Calculated properties

When wurtzite Zn0.67Mg0.33O:Hf with 4.17% cation-site substitution and 4.17% of cation sites vacant for charge compensation (stress-free, one quasi-random Zn28Mg16Hf2O48 cell, single domain) is calculated with r2SCAN+rVV10, the clamped-ion piezoelectric coefficient e33 is -0.35 C/m², the e33, ionic part is 2.24 C/m² and the clamped-ion elastic stiffness C33 is 273 GPa.